Calculated properties

When the reaction [CH3S]* + MoCl5 → Cl* + [CH3S]MoCl4 at a full inhibitor layer of methanethiol (bound by MeSH → CH3S* + ½ H2; 7.8 per nm²) on clean Mo(110) surface (1.54 nm² supercell) is calculated with rev-vdW-DF2//r2SCAN+rVV10 (remark: not checked against measurements; from a constrained structure, not a true saddle), the transition-state energy (relative to the separated reactants) is -0.13 eV.
When the reaction [C2H3O2]* + Hf(NEtMe)4 → NEtMe* + [C2H3O2]Hf(NEtMe)3 (Hf(NEtMe)4 = tetrakis(ethylmethylamido)hafnium) at a full inhibitor layer of acetic acid (bound by AcOH + OH* → C2H3O2* + H2O; 3.4 per nm²), less one molecule per cell, on amorphous SiO2 surface with an OH density of 4.1 nm⁻² (1.45 nm² supercell) is calculated with rev-vdW-DF2//r2SCAN+rVV10 (remark: not checked against measurements; from a constrained structure, not a true saddle; one patch of a glass that a learned potential made; the slab has a lower form), the transition-state energy (relative to the separated reactants) is -0.13 eV and the activation barrier (from the adsorbed state) is 0.67 eV.
We ran optB88-vdW//r2SCAN+rVV10 on the reaction MoCp2H2 → MoH2(C5H5)* + C5H5* (MoCp2H2 = bis(cyclopentadienyl)dihydridomolybdenum) on clean (100) surface of TiN (1.16 nm² supercell) (remark: r2SCAN+rVV10 missed its lab check on barriers; a higher saddle may lie on the way; crowded by its periodic images) and found that its transition-state energy (relative to the separated reactants) is -1.95 eV.
When the reaction O-H* + Hf(OtBu)4 → O-Hf(OtBu)3* + tBuOH (Hf(OtBu)4 = tetrakis(tert-butoxo)hafnium) at a full inhibitor layer of aniline (bound by aniline + OH* → C6H6N* + H2O; 4.2 per nm²), less one molecule per cell, on amorphous HfO2 surface with an OH density of 6.7 nm⁻² (1.19 nm² supercell) is calculated with r2SCAN+rVV10 (remark: not checked against measurements; a surface atom is drawn up, over an unknown barrier; an unconfirmed saddle; one patch of a glass that a learned potential made), the transition-state energy (relative to the separated reactants) is 0.43 eV and the shift of the transition-state energy by the inhibitor (inhibited less uninhibited surface, each at its best site) is 2.51 eV.
We ran optB88-vdW//r2SCAN+rVV10 on the reaction N-H* + Ru(tmm)(CO)3 → N-Ru(CO)3(tmm·H)* (Ru(tmm)(CO)3 = tricarbonyl(trimethylenemethane)ruthenium) at a full inhibitor layer of CF3COOH (bound by CF3COOH + NH2* → C2O2F3* + NH3; 3.4 per nm²), less one molecule per cell, on amorphous Si3N4 with 4.3 NH2 and 4.3 NH per nm² (1.16 nm² cell) (remark: not checked against measurements; from a constrained structure, not a true saddle; its edge-sharing tetrahedra may be unusually reactive; one patch of a glass that a learned potential made; the slab has a lower form; the true top may be higher) and found that its transition-state energy (relative to the separated reactants) is 0.24 eV, its activation barrier (from the adsorbed state) is 1.17 eV and its shift of the transition-state energy by the inhibitor (inhibited less uninhibited surface, each at its best site) is 0.11 eV.
We ran r2SCAN on r2SCAN+rVV10 geometries on the reaction Si-C + NH3 → Si-NH2 + H-C of one molecule with one Si-C bond in amorphous silicon oxycarbide with 9% C and no H (modelled as Si42C10O64) (at one 1.96 Å bond picked for a low product, with the attacked Si bonded to 3 O and 1 C, and the leaving C to 4 Si at angles of 105°, 106° and 127° to the bond) (remark: barely checked against measurements; the glass is a bond-switching model; probably about 0.2 eV too low, to judge by coupled cluster on molecules; the highest of 3 saddles; a higher saddle may lie on the way) and found that its transition-state energy (relative to the free gas and the empty glass) is 1.84 eV.
When the reaction [C5H14NSi]* + Ru(EtCp)2 → EtCp* + [C5H14NSi]Ru(EtCp)* (Ru(EtCp)2 = bis(ethylcyclopentadienyl)ruthenium) at a full inhibitor layer of (dimethylamino)trimethylsilane (bound by SiMe3(NMe2) → SiC5H14N* + ½ H2; 1.9 per nm²) on bare Ru(0001) (1.57 nm² cell) is calculated with rev-vdW-DF2//r2SCAN+rVV10 (remark: not checked against measurements; from a constrained structure, not a true saddle), the transition-state energy (relative to the separated reactants) is 4.56 eV and the activation barrier (from the adsorbed state) is 5.12 eV.
When the reaction O-[C4H12NSi]* + Hf(NMe2)4 → O-Hf(NMe2)3* + [C4H12NSi]NMe2* (Hf(NMe2)4 = tetrakis(dimethylamido)hafnium) at a full inhibitor layer of bis(dimethylamino)dimethylsilane (bound by SiMe2(NMe2)2 + H* → SiC4H12N* + C2H7N; 2.0 per nm²) on amorphous TiO2 surface with an OH density of 4.1 nm⁻² (1.46 nm² supercell) is calculated with rev-vdW-DF2//r2SCAN+rVV10 (remark: not checked against measurements; from a constrained structure, not a true saddle; one patch of a glass that a learned potential made; the true top may be higher), the transition-state energy (relative to the separated reactants) is 0.40 eV and the activation barrier (from the adsorbed state) is 1.15 eV.
When the reaction O-H* + MoF6 → O-MoF5* + HF at a full inhibitor layer of butylphosphonic acid (bound by BuPO3H2 + OH* → PC4H10O3* + H2O; 5.4 per nm²) on amorphous Al2O3 surface with an OH density of 7.2 nm⁻² (1.11 nm² supercell) is calculated with HSE06-D3(BJ)//r2SCAN+rVV10 (remark: not checked against measurements; from a constrained structure, not a true saddle; one patch of a glass that a learned potential made; the reference layer relaxed to a lower form; the slab has a lower form), the transition-state energy (relative to the separated reactants) is 5.06 eV, the activation barrier (from the adsorbed state) is 5.43 eV and the shift of the transition-state energy by the inhibitor (inhibited less uninhibited surface, each at its best site) is 6.32 eV.
When the reaction Hf(NMe2)4 → C8H23HfN4* + H* (by C-H scission; Hf(NMe2)4 = tetrakis(dimethylamido)hafnium) at a full inhibitor layer of butylphosphonic acid (bound by BuPO3H2 → PC4H10O3* + ½ H2; 5.4 per nm²) on clean Cu(111) surface (1.48 nm² supercell) is calculated with optB88-vdW//r2SCAN+rVV10 (remark: not checked against measurements; a surface atom is drawn up, over an unknown barrier; from a constrained structure, not a true saddle), the transition-state energy (relative to the separated reactants) is 2.71 eV and the activation barrier (from the adsorbed state) is 3.46 eV.
When the reaction Hf(OiPr)4 → C12H27HfO4* + H* (by C-H scission; Hf(OiPr)4 = tetraisopropoxohafnium) at a full inhibitor layer of acetic acid (bound by AcOH → C2H3O2* + ½ H2; 7.4 per nm²) on clean W(110) surface (1.48 nm² supercell) is calculated with rev-vdW-DF2//r2SCAN+rVV10 (remark: not checked against measurements; from a constrained structure, not a true saddle; the inhibitors move aside, over an unknown barrier), the transition-state energy (relative to the separated reactants) is 3.76 eV, the activation barrier (from the adsorbed state) is 4.51 eV and the shift of the transition-state energy by the inhibitor (inhibited less uninhibited surface, each at its best site) is 6.53 eV.
We ran PBE0-D3(BJ) on r2SCAN+rVV10 geometries on the reaction Si-N + H2S → Si-SH + H-N of one molecule with one Si-N bond in a-SiCN:H with 39 at.% H (modeled as Si36N22C28H54) (at one 1.71 Å bond chosen for a low-lying TS, where the attacked Si has 4 N neighbors and the leaving N has 1 H and 2 Si, at 112° and 127° to the bond) (remark: barely checked against measurements; the glass is a bond-switching model; probably about 0.2 eV too low, to judge by coupled cluster on molecules; the attacked bond doesn't fully break; a higher saddle may lie on the way; the product is barely a minimum) and found that its transition-state energy (relative to the free gas and the empty glass) is 0.06 eV and its activation barrier (from the molecule's lowest state beside the bond) is 0.52 eV.